Task: estimate the DFT (r2SCAN) result for CsLuO$_2$ in #160.
Answer: high-frequency dielectric constant 3.93, lowest zone-centre optical mode frequency 47 cm⁻¹, highest Γ-point phonon frequency including LO–TO splitting 485 cm⁻¹, average frequency ω$_{avg}$ of the polar lattice vibrations 174 cm⁻¹ and ionic contribution to the static dielectric constant 13.1

Q: What does DFT (r2SCAN) give for fergusonite LuNbO4 in C2/c?
A: The high-frequency dielectric constant is 4.62, the lowest zone-centre optical mode frequency is 113 cm⁻¹ and the highest Γ-point phonon frequency including LO–TO splitting is 843 cm⁻¹.

Q: What does DFT (r2SCAN) give for LiAl(CN$_2$)$_2$ in #10?
A: The high-frequency dielectric constant is 3.57.

Q: What does DFT (r2SCAN) give for NaPF$_6$ in #148?
A: The high-frequency dielectric constant is 1.86, the minimum optical vibrational frequency is -56 cm⁻¹ and the highest Γ-point phonon frequency including LO–TO splitting is 926 cm⁻¹.

Q: What does DFT (r2SCAN) give for Ca$_2$SiO$_4$ in #33?
A: The high-frequency dielectric constant is 2.98, the minimum optical vibrational frequency is 80 cm⁻¹, the highest Γ-point phonon frequency including LO–TO splitting is 1009 cm⁻¹ and the polar coupling factor 1/ε(∞) − 1/ε(0) is 0.244.

Q: What does DFT (r2SCAN) give for Na2LiNbO4 in P2/c?
A: The high-frequency dielectric constant is 3.42, the lowest zone-centre optical mode frequency is 116 cm⁻¹, the highest Γ-point phonon frequency including LO–TO splitting is 804 cm⁻¹, the wavenumber of the lowest infrared-active vibration is 139 cm⁻¹ and the static birefringence Δn(0) is 2.06.

Task: estimate the DFT (r2SCAN) result for BiAuO2 in C2/c.
Answer: high-frequency dielectric constant 6.69

Q: What does DFT (r2SCAN) give for Na3TlF6 in P21/c?
A: The high-frequency dielectric constant is 2.13, the lowest zone-centre optical mode frequency is -43 cm⁻¹ and the highest Γ-point phonon frequency including LO–TO splitting is 488 cm⁻¹.

Q: What does DFT (r2SCAN) give for KLi$_5$Se$_3$ in #44?
A: The high-frequency dielectric constant is 3.94.

Task: estimate the DFT (r2SCAN) result for K$_2$Li$_2$Be$_3$F$_{10}$ in #13.
Answer: high-frequency dielectric constant 1.82

Q: What does DFT (r2SCAN) give for ZrBr$_2$ in #194?
A: The high-frequency dielectric constant is 9.65.

Task: estimate the DFT (r2SCAN) result for KAg$_3$S$_2$ in #164.
Answer: high-frequency dielectric constant 4.81, minimum optical vibrational frequency 47 cm⁻¹, highest Γ-point phonon frequency including LO–TO splitting 364 cm⁻¹ and frequency of K vibrating in phase with its periodic images 70 cm⁻¹